Calculated properties

compound & symmetry & functional & static dielectric constant ε$_0$ & measured \\
\hline
monoclinic Zn$_2$Te$_3$O$_8$ & C2/c & DFT (PBE) & 19.2 & static permittivity 16.2 (monoclinic, ceramic, microwave) \\
thortveitite-type Mn2P2O7 & C2/m & r2SCAN+D4, with HSE06's ε∞ & 9.2 & static permittivity 7.34 (ceramic, microwave frequency) \\